[PBEsol] MnP-type PdSi(100) surface (Pnma), film 8.3 angstroms in thickness: density of states within about 0.2 eV of the Fermi level = 0.388 states/eV per atom
[LDA] cotunnite-type CaH2 (Pnma), (010) surface, 7.1 Å film: electron affinity = 1.83 eV
[LDA] rock-salt SnTe(001) surface (Fm-3m), film 12.6 angstroms in thickness: ionization energy = 4.31 eV
[PBEsol] Ca1 Mg2 Sb2(0001) surface (P-3m1), film 22.4 angstroms in thickness: electron affinity = 2.88 eV
[PBEsol] Ge1 Hf1 O8 Sn2 (Immm): hole mass (harmonic mean over directions) = 1.587 m_e
[SevenNet-0 (machine-learned potential)] hexagonal Y2O3 (P-3m1): formation energy = -3.52 eV per atom; vs measured: Y2O3 (C): formation enthalpy = -1905.3 kJ/mol (298 K)
[PBE+rVV10L] Br1 Fe2 P1 (P4mm), 2D sheet, 1-layer-thick film (remark: doubtful): work function = 5.51 eV
[LDA] Cr1 I2 (Cmc2_1), 2D sheet, 2L (remark: doubtful): magnetic moment = 1.33 μB per atom